| Compound | Symmetry | System | Theory | Result |
|---|---|---|---|---|
| NaZnSb | P4/nmm | (001) biaxial strain, ε = +2% | DFT-PBEsol | strain perpendicular to the (001) plane -1.541 % |
| HfTi2C2N | P-3m1 | - | DFT-PBEsol | V/N 10.5 Å³ per atom |